Computed values

Task: estimate the rev-vdW-DF2 result for CF2O* → CFO* + F* on Cu(111) (remark: not checked against measurements).
Answer: reaction energy with each species adsorbed separately -0.35 eV

Q: What does DD-r²SCAN give for Hf substituting for Ga in GaAs (net spin 0 μB at charge +1 and 1 μB at charge 0) (remark: such values missed their lab check)?
A: The reorganisation energy λ for q = +1, starting at the q = 0 equilibrium geometry is 0.08 eV, the Huang–Rhys factor in charge state +1, starting from the geometry of charge state 0 is 3.8, the effective harmonic phonon energy of the q = +1 potential energy curve in the +1/0 configuration coordinate diagram is 18 meV, the reorganisation energy λ for q = 0, starting at the q = +1 equilibrium geometry is 0.07 eV, the Huang–Rhys factor in charge state 0, starting from the geometry of charge state +1 is 3.7 and the effective harmonic phonon energy of the q = 0 potential energy curve in the +1/0 configuration coordinate diagram is 18 meV.

Q: What does ωB97M-V/SMD//B3LYP-D4 give for the aqueous cleavage of the Ge-H bond of GeH(GeH3)2-H (a cluster model of germanium) by water (helped by H3PO4) (3 further explicit waters, etchant at 1 mol/L, direct path with no adduct) (remark: this method missed its lab check; ωB97M-V's barriers for Ge and SiGe are far above those from measured etch rates)?
A: The overall free-energy barrier ΔG‡ (25 °C, largest climb from the reactants or any earlier minimum) is 157.6 kJ/mol, the log10 of the Eyring rate constant per bond (s⁻¹) at 25 °C and 1 M etchant is -14.8 and the log10 k_Eyring (second order, per bond, k in L mol⁻¹ s⁻¹, dilute limit, 25 °C) is -14.8.

Q: What does r²SCAN+rVV10 give for one Zr atom on free-standing monolayer 1H-MoS2 with a 21.8° tilt boundary of pentagons and heptagons, with S-S bonds (at the transition state for passing through) (remark: the spin state depends on the k-mesh)?
A: The Hirshfeld-partitioned spin magnetization on Zr is 0.00 Bohr magnetons and the total spin magnetic moment is 2 Bohr magnetons.

Task: estimate the LAK on r²SCAN geometries result for an O atom (bonded to 4 Zn at 1.94 to 2.07 Å) in a-In-Zn-O (cation ratio In:Zn = 1:3) (defect-free, quenched sample 2) (remark: such values missed their lab check; a learned potential made the glass).
Answer: C_Q(¹⁷O) -3.46 MHz

Q: What does RPBE on rescaled r²SCAN geometries give for a substrate-free layer, 0.61 nm thick, parallel to the (111) plane of cubic CoSi2 in Fm-3m, No. 225 (6 atomic layers, both faces Si-terminated and cut 0.77 Å above the next Co layer, with 8.2 O atoms/nm² adsorbed in an ordered layer on the top face, 300 K, current along [10-1]) (remark: not checked against measurements)?
A: The ballistic-limit G/W (chemical potential shift Δμ = -0.2 eV) is 4.45 G₀/nm, the ballistic-limit G/W (chemical potential shift Δμ = -0.1 eV) is 5.99 G₀/nm, the ballistic-limit G/W (chemical potential shift Δμ = +0.1 eV) is 5.28 G₀/nm and the ballistic-limit G/W (chemical potential shift Δμ = +0.2 eV) is 4.66 G₀/nm.

Q: What does HSE06 on r²SCAN geometries give for a Zn atom (neighbours O at 1.90, 2.13, 2.15 and 2.41 Å; nearest metal Ga at 2.72 Å; 1.62 Å from the defect) at an O vacancy (charge +1; the missing O was bonded to 1 Ga and 2 Zn; nearest metals Zn at 1.6 Å, Ga at 1.8 Å, Zn at 2.4 Å, Zn at 2.6 Å and Ga at 2.8 Å) in amorphous In-Ga-Zn oxide (In:Ga:Zn = 1:3:6) (remark: not checked against measurements; a learned potential made the glass; the isotropic part lacks core polarization; this form is never the stable one in HSE06)?
A: The isotropic value of the ⁶⁷Zn hyperfine A tensor is 207 MHz, the smallest-magnitude principal value of the ⁶⁷Zn hyperfine tensor is 197 MHz, the ⁶⁷Zn HFC tensor principal value of intermediate magnitude is 201 MHz and the ⁶⁷Zn HFC tensor principal value of greatest magnitude is 222 MHz.

Q: What does HSE06-D3(BJ)//r²SCAN+rVV10 give for the etch step (*Ge)(*GeH)(*Si)SiH + HF(g) + H2O(g) → (*Ge)(*GeH)(*Si)SiF + H2(g) + H2O(g) (HF replacing H, with H2O as the proton's relay) on Si0.5Ge0.5(100)-(2×1), with one H on each dimer atom (at a site where one Si atom starts bonded to H at 1.49, Si at 2.36, Ge at 2.40, Ge at 2.45 Å, 1.22 nm² cell) (remark: r2SCAN+rVV10 missed its lab check on barriers; one random arrangement of the alloy)?
A: The ΔE‡ relative to the adsorbed state is 1.13 eV, the energy of the TS referenced to the separated reactants is 0.45 eV, the reverse barrier from the adsorbed products is 1.68 eV and the max_(i<j) (E_j − E_i) along the reaction path, including desorption is 1.13 eV.

Task: estimate the LAK on r²SCAN geometries result for an O atom (neighbours Ga at 1.85 Å (which has 4 O), Ga at 1.85 Å (4 O), In at 2.13 Å (4 O); 2.86 Å from the defect) at an O vacancy (charge +1; the missing O was bonded to 1 In and 2 Ga; nearest metals Ga at 1.8 Å, In at 2.0 Å, Ga at 2.5 Å, Ga at 3.4 Å and Ga at 3.5 Å) in a-In-Ga-O (cation ratio In:Ga = 1:5) (remark: a learned potential made the glass).
Answer: local s spin magnetization inside the PAW sphere 0.009 electrons and p-orbital spin population in the atom's PAW sphere 0.059 electrons

Q: What does scalar-relativistic ωB97M-V give for an isolated pair of neutral S and K atoms (lowest electronic state found, relative to the separate atoms) (remark: not checked against measurements)?
A: The two-body interaction energy at 1 Å separation is 83.73 eV, the two-body interaction energy at 1.1 Å separation is 53.47 eV, the two-body interaction energy at 1.2 Å separation is 34.69 eV, the two-body interaction energy at 1.3 Å separation is 23.06 eV, the two-body interaction energy at 1.4 Å separation is 15.80 eV and the two-body interaction energy at 1.5 Å separation is 10.91 eV.

Task: estimate the r²SCAN+rVV10 result for one Pt atom on free-standing monolayer 1T-PtS2 with one S vacancy in the upper face (where it lands from below).
Answer: net Bader charge of Pt 0.14 e, Hirshfeld-partitioned spin magnetization on Pt 0.00 Bohr magnetons, total spin magnetic moment 0 Bohr magnetons, shortest Pt–S interatomic distance 2.15 Å and nearest-neighbour Pt-Pt distance 2.64 Å

Q: What does B2GP-PLYP-D3(BJ)//ωB97X-D3(BJ) give for the gas-phase dissociative ionization e⁻ + SiMe2(NCO) → SiMe(NCO) + CH3⁺ + 2 e⁻ (remark: not checked against measurements)?
A: The reaction threshold energy from thermochemistry at 0 K is 12.19 eV.

Q: What does HSE06 ΔSCF on r²SCAN+rVV10 geometries give for a surface Hf atom (bonded to 3 O and 4 F; 2.7 Å below the surface's top heavy atom) of am-HfO2 with a surface F concentration of 6.7 at./nm² (remark: its lab check passed, but had no case like this; one small patch, and a learned potential made the glass; the surface is metastable, as it has a lower form; its calibration, in a metal, may not carry over; less sure for a transition metal in a compound)?
A: The Hf 4f7/2 binding energy (referenced to the vacuum level, calibrated to one measured line) is 22.92 eV.

Task: estimate the optB88-vdW//r²SCAN+rVV10 result for the reaction O-H* + HfCp(NMe2)3 → O-Hf(C5H5)(NMe2)2* + HNMe2 (HfCp(NMe2)3 = (cyclopentadienyl)tris(dimethylamido)hafnium) at a full inhibitor layer of butanoic acid (bound by nPrCOOH + OH* → C4H7O2* + H2O; 3.4 per nm²), less one molecule per cell, on non-crystalline SiO2 with 4.1 surface OH groups per square nanometer (1.45 nm² cell) (remark: not checked against measurements; one patch of a glass that a learned potential made; the slab has a lower form).
Answer: ΔE_rxn (separated reactants → adsorbed products) -2.45 eV

Q: What does r²SCAN+rVV10 give for wurtzite Al0.75Sc0.25N doped with 12.5% Gd on the cation sites (stress-free, one quasi-random Al30Sc12Gd6N48 cell, uniform polarization reversal through the layered hexagonal structure) (remark: this method missed its lab check; real films switch at far lower fields)?
A: The theoretical intrinsic coercivity from the steepest slope of the polarization-reversal path, forward is 16.7 MV/cm and the E_c,int from the path's maximum slope, backward direction is 17.1 MV/cm.

Q: What does r²SCAN ΔSCF on r²SCAN+rVV10 geometries give for a C atom (in C2H3O2; bonded to 3 H and C) of reacted acetic acid (split into C2H3O2 (on Al) and H (on N)) on bare AlN(10-10) surface (coverage 1.08 per nm²) (remark: its lab check passed, but had no case like this; other products may be lower)?
A: The BE(C 1s) relative to E_vac of the surface prior to adsorption (single-line experimental calibration) is 290.89 eV.